Simulation summary

We ran r2SCAN on CaAu2Zn9 (I41/amd) and found that its field gradient Vzz (Au) is 13.4 ×10²¹ V/m², its field gradient's asymmetry (Au) is 0.17, its quadrupole coupling size (Au) is 178 MHz and its highest NQR line (Au) is 89.2 MHz.
We ran r2SCAN on La₃PtAg₂ (Cmmm) and found that its field gradient Vzz (Pt) is -5.00 ×10²¹ V/m² and its field gradient's asymmetry (Pt) is 0.17.
We ran r2SCAN on La₅Mg₄Ga₄ (I4/m) and found that its field gradient Vzz (Mg) is 0.96 ×10²¹ V/m², its field gradient's asymmetry (Mg) is 0.18, its quadrupole coupling size (Mg) is 4.63 MHz, its highest NQR line (Mg) is 1.38 MHz, its field gradient Vzz (Ga) is 3.98 ×10²¹ V/m² and its field gradient's asymmetry (Ga) is 0.60.
We ran r2SCAN on K₃AuSn₄ (Pmmn) and found that its field gradient Vzz (Au) is -40.3 ×10²¹ V/m², its field gradient's asymmetry (Au) is 0.20, its quadrupole coupling size (Au) is 533 MHz and its highest NQR line (Au) is 268 MHz.
When Ir (R-3m) is calculated with r2SCAN, the field gradient Vzz (Ir) is -0.88 ×10²¹ V/m², the field gradient's asymmetry (Ir) is 0.00, the quadrupole coupling size (Ir) is 17.3 MHz and the highest NQR line (Ir) is 8.66 MHz.
When MgPt (P4/mmm) is calculated with r2SCAN, the field gradient Vzz (Pt) is -10.0 ×10²¹ V/m² and the field gradient's asymmetry (Pt) is 0.00.
We ran r2SCAN on Ni₂RuPtAl₄ (R-3m) and found that its field gradient Vzz (Pt) is 2.09 ×10²¹ V/m² and its field gradient's asymmetry (Pt) is 0.00.
We ran r2SCAN on TiNbAu (P2₁/m) and found that its field gradient Vzz (Au) is 14.0 ×10²¹ V/m², its field gradient's asymmetry (Au) is 0.04, its quadrupole coupling size (Au) is 186 MHz and its highest NQR line (Au) is 92.9 MHz.